Calculated properties

crystal	case	theory	remark	result
Bi-doped Ge (Fd-3m, 8.1×10²⁰ cm⁻³, 1.85 at.% substitutional Bi)	periodically repeated neutral dopants, lattice constants fixed at the undoped r2SCAN values, no SOC, L-point conduction band edge	LAK on r2SCAN geometries	not checked against measurements; the sampled k-points may miss some valleys	Fermi level above the conduction band edge 0.401 eV
β-phase Ga2O3 (C2/m) at a doping level of 3.2×10²¹ cm⁻³ (Si substituting for 8.33% of the Ga atoms)	uncharged dopants in a regular array, each next to 4 oxygen atoms, r2SCAN lattice as before doping, SOC ignored	r2SCAN	not checked against measurements	Fermi level above the conduction band edge 1.851 eV
3C-SiC (F-43m) with Bi on 1.56% of the Si sites (7.6×10²⁰ cm⁻³)	periodic array of neutral dopants, at the undoped r2SCAN lattice, no spin-orbit coupling	LAK on r2SCAN geometries	not checked against measurements	Fermi level above the conduction band edge (undoped host with as many electrons in jellium) 0.411 eV
InGaZnO4 (R3m) with Ta on 6.25% of the Ga sites (7.7×10²⁰ cm⁻³)	crystal with Ga and Zn in separate layers, periodic array of neutral dopants, at the undoped r2SCAN lattice, no spin-orbit coupling	LAK on r2SCAN geometries	not checked against measurements	Fermi level above the conduction band edge (undoped host with as many electrons in jellium) 1.390 eV
3C-SiC (F-43m) with Sb on 3.12% of the Si sites (1.5×10²¹ cm⁻³)	periodic array of neutral dopants, at the undoped r2SCAN lattice, no spin-orbit coupling	HSE06 on r2SCAN geometries	not checked against measurements	Fermi level above the conduction band edge (undoped host with as many electrons in jellium) 0.668 eV
P-doped Ge (Fd-3m, 6.8×10²⁰ cm⁻³, 1.56 at.% substitutional P)	periodically repeated neutral dopants, lattice constants fixed at the undoped r2SCAN values, no SOC, L-point conduction band edge	TASK on r2SCAN geometries	not checked against measurements; the sampled k-points may miss some valleys	Fermi level above the conduction band edge (undoped host with as many electrons in jellium) 0.419 eV
F-43m SiGe host with bismuth incorporated at 3.7% of the silicon lattice positions (8.7×10²⁰ cm⁻³)	periodically doped ordered alloy, neutral impurities, r2SCAN cell parameters from before doping, excluding SOC	TASK on r2SCAN geometries	not checked against measurements; the Fermi level is uncertain	Fermi level above the conduction band edge 0.279 eV
Sn-substituted GaN (P63mc, Ga-site dopant fraction 2.78%, dopant concentration 1.2×10²¹ cm⁻³)	periodically repeated neutral dopants, lattice constants fixed at the undoped r2SCAN values, no SOC	TASK on r2SCAN geometries	not checked against measurements	Fermi level above the conduction band edge (undoped host with as many electrons in jellium) 1.334 eV